When the (211) facet of Pt3Fe13 [Amm2] is calculated with r²SCAN, the surface energy is 2.3 J/m².